Calculated properties

With derived from HSE06, and from the study of doping limits (r2SCAN, against HSE06's band edges), we obtain for Pr2PtO4 (space group Cmce) a doping-limit window width of 1.11 eV.
Calculations on ordered In0.75Ga0.25Sb (space group P-43m) with derived from HSE06, and from the study of doping limits (r2SCAN+rVV10, against HSE06's band edges) yield a doping-limit window width of 1.63 eV.
With derived from HSE06, and from the study of doping limits (r2SCAN, against HSE06's band edges), we obtain for ZnAlAsS (space group Pmn21) a doping-limit window width of 1.44 eV.
Calculations on CuAu-ordered InGaSb2 (space group P-4m2) with derived from HSE06, and from the study of doping limits (r2SCAN+rVV10, against HSE06's band edges) yield a doping-limit window width of 1.68 eV.
Calculations on chalcopyrite CuGaSe2 with derived from HSE06, and from the study of doping limits (r2SCAN, against HSE06's band edges) yield a doping-limit window width of 1.23 eV.
With derived from HSE06, and from the study of doping limits (r2SCAN, against HSE06's band edges), we obtain for Sm2MgSe4 (space group Fd-3m) a doping-limit window width of 2.16 eV.
Calculations on Cd2CuInS4 (space group I-42m) with derived from HSE06, and from the study of doping limits (r2SCAN+rVV10, against HSE06's band edges) yield a doping-limit window width of 0.83 eV.
With derived from HSE06, and from the study of doping limits (r2SCAN, against HSE06's band edges), we obtain for ScNbNi2Sn2 (space group R3m) a doping-limit window width of 0.99 eV.
With derived from HSE06, and from the study of doping limits (r2SCAN, against HSE06's band edges), we obtain for Si2BP (space group I-42d) a doping-limit window width of 1.70 eV.
With derived from HSE06, and from the study of doping limits (r2SCAN, against HSE06's band edges), we obtain for monoclinic Cu2GeS3 (space group Cc) a doping-limit window width of 1.19 eV.
With derived from HSE06, and from the study of doping limits (r2SCAN, against HSE06's band edges), we obtain for Ga2GeS (space group I-42d) a doping-limit window width of 1.07 eV.
Calculations on ordered Mg0.2Hg0.8S (space group I-4m2) with derived from HSE06, and from the study of doping limits (r2SCAN+rVV10, against HSE06's band edges) yield a doping-limit window width of 1.43 eV.
With derived from HSE06, and from the study of doping limits (r2SCAN+rVV10, against HSE06's band edges), we obtain for Ag2HfTe3 (space group C2/m) a doping-limit window width of 0.49 eV.
Calculations on CuMgInTe3 (space group C222) with derived from HSE06, and from the study of doping limits (r2SCAN+rVV10, against HSE06's band edges) yield a doping-limit window width of 0.69 eV.
Calculations on ordered InSb0.5P0.5 (space group I-42d) with derived from HSE06, and from the study of doping limits (r2SCAN+rVV10, against HSE06's band edges) yield a doping-limit window width of 2.16 eV.
Calculations on Ag2CdSe3SnTe (space group Cm) with derived from HSE06, and from the study of doping limits (r2SCAN+rVV10, against HSE06's band edges) yield a doping-limit window width of 0.60 eV.
Calculations on CuHg2BS4 (space group I-4) with derived from HSE06, and from the study of doping limits (r2SCAN, against HSE06's band edges) yield a doping-limit window width of 0.68 eV.
Calculations on Ga2MgS2Te2 (space group R-3m) with derived from HSE06+D3, and from the study of doping limits (r2SCAN+rVV10, against HSE06's band edges) yield a doping-limit window width of 1.73 eV.
Calculations on Cu2CdGeTe2S2 (space group Fmm2) with derived from HSE06, and from the study of doping limits (r2SCAN+rVV10, against HSE06's band edges) yield a doping-limit window width of 0.62 eV.
With derived from HSE06, and from the study of doping limits (r2SCAN+rVV10, against HSE06's band edges), we obtain for In6Se7 (space group P2_1/m) a doping-limit window width of 0.17 eV.
Calculations on In5Sb3SnTe (space group P1) with derived from HSE06, and from the study of doping limits (r2SCAN+rVV10, against HSE06's band edges) yield a doping-limit window width of 0.30 eV.
Calculations on InO3Pr perovskite with derived from HSE06, and from the study of doping limits (r2SCAN, against HSE06's band edges) yield a doping-limit window width of 3.34 eV.
With derived from HSE06, and from the study of doping limits (r2SCAN, against HSE06's band edges), we obtain for ErVO4 (space group I41/a) a doping-limit window width of 3.35 eV.
With derived from HSE06, and from the study of doping limits (r2SCAN, against HSE06's band edges), we obtain for Sr2Ti6O11N2 (space group C2/m) a doping-limit window width of 0.06 eV.
With derived from HSE06, and from the study of doping limits (r2SCAN+rVV10, against HSE06's band edges), we obtain for cubic BP a doping-limit window width of 3.91 eV.
With derived from HSE06, and from the study of doping limits (r2SCAN, against HSE06's band edges), we obtain for chalcopyrite AlCuTe2 a doping-limit window width of 1.21 eV.
Calculations on In2MgS2Se2 (space group R-3m) with derived from HSE06+D3, and from the study of doping limits (r2SCAN+rVV10, against HSE06's band edges) yield a doping-limit window width of 0.98 eV.
With derived from HSE06, and from the study of doping limits (r2SCAN, against HSE06's band edges), we obtain for Na2O13Ti6 (space group C2/m) a doping-limit window width of 2.27 eV.
Calculations on Cd2O5Te (space group C2/c) with derived from HSE06, and from the study of doping limits (r2SCAN, against HSE06's band edges) yield a doping-limit window width of 1.40 eV.
With derived from HSE06, and from the study of doping limits (r2SCAN+rVV10, against HSE06's band edges), we obtain for In2GeTe (space group P-4m2) a doping-limit window width of 0.65 eV.
Calculations on Al2GeSe (space group I-42d) with derived from HSE06, and from the study of doping limits (r2SCAN, against HSE06's band edges) yield a doping-limit window width of 1.14 eV.
With derived from HSE06, and from the study of doping limits (r2SCAN+rVV10, against HSE06's band edges), we obtain for wurtzite-derived N3PZn2 a doping-limit window width of 3.00 eV.